Calculated properties

Na<sub>3</sub>AuS<sub>2</sub> in No. 167, gap: HSE06
functional: the Bethe-Salpeter equation (on r2SCAN's bands, from HSE06's gap)
photon energy of the first bright exciton (counted from HSE06's gap): 3.32 eV

dilute Sn in Cu (370 °C, −1.5 GPa)
functional: PBEsol barriers and modes in the five-frequency model
remark: positive pressure is hydrostatic tension
log10 of the solute's D in cm²/s: -16.61